DFT results

r2SCAN run on FeCo2Ni in F-43m, No. 216 finished: magnetic moment = 1.85 μB/atom
r2SCAN run on BaCuGe in Pnma, No. 62 finished: bulk modulus = 37 GPa
r2SCAN+rVV10 run on Ag2CuSbSe4 in I-42m, No. 121 finished: shear modulus = 14 GPa, Young's modulus = 38 GPa
r2SCANh run on CuIn8Al7O24 in P-6m2, No. 187 finished: computed band gap = 1.42 eV
r2SCAN+rVV10 run on PtSbAs in Pbca, No. 61 finished: shear modulus = 77 GPa, Young's modulus = 194 GPa
r2SCAN+rVV10 run on Li12HgCd5S12 in P-42m finished: computed band gap = 2.01 eV
DD-r2SCANH with spin-orbit coupling run on lanthanum tantalate (LaTaO4) in I4_1/a, No. 88 finished: computed band gap = 7.39 eV
r2SCAN run on Li6Zn2P in P-3m1, No. 164 finished: bulk modulus = 41 GPa
r2SCAN run on RbAuO in I4/mmm, No. 139 finished: shear modulus = 13 GPa, Young's modulus = 34 GPa
r2SCAN run on TiW3 in Immm, No. 71, (114) face finished: surface energy = 3.40 J/m2
r2SCAN run on NiRh4Ga3 in Pmmm, No. 47 finished: density = 10.65 g/cm³, energy above competing phases = 13 meV/atom, cohesive energy = 4.95 eV/atom, states at Fermi level = 0.32 per eV per atom
r2SCAN run on Ta8W7Au6 in Fmmm, No. 69, (001) face finished: surface energy = 1.67 J/m2